Calculated properties

With DFT-r2SCAN, we obtain for HgTi2N in P63/mmc, no. 194 a net magnetic moment μ of 0.00 μB/atom.